Ca$_2$AsCl (R-3m, No. 166) by r²SCAN+rVV10 → formation energy -1.95 eV/atom
Mg2PdPtTe2 (P-4m2) by r²SCAN → net magnetic moment 0.00 μB/atom
Y-Th-Ni-Zn compound Y$_2$Th$_4$Ni$_2$Zn (Immm, No. 71) by r²SCAN+rVV10 → volume 25.3 Å³/atom
chromium vanadate (P2/c, No. 13) by r²SCAN+U → formation energy -2.32 eV/atom
orthorhombic bismuth trifluoride by r²SCAN+D4 → density 8.10 g/cm³, energy above competing phases -322 meV/atom; vs observed: BiF3 (cubic, Fm-3m): density = 8.3 g/cm³ (298 K)
calcium holmium sulfide CaHo$_2$S$_4$ (Pnma, No. 62) by r²SCANh (remark: 4f moments left out) → net magnetic moment 0.00 μB/atom
lanthanum aluminum carbide LaAl$_3$C$_3$ (P6$_3$/mmc, No. 194) by r²SCAN+D3 → formation energy -0.28 eV/atom
Co-Zn compound CoZn (Pm-3m, No. 221) by r²SCAN → formation energy 0.11 eV/atom
LiMg(SO4)F (P-1) by r²SCAN → formation energy -2.41 eV/atom
Hg$_3$Se$_2$Cl$_2$ (I2$_1$3, No. 199) by r²SCAN → formation energy -0.57 eV/atom
Mg2RhH5 (I4mm) by r²SCAN+rVV10 → density 3.66 g/cm³, energy above competing phases 13 meV/atom, cohesive energy 3.02 eV/atom
Lu₂TlAsSe₂ (P3̄m1, trigonal) by rev-vdW-DF2 → volume 25.9 Å³/atom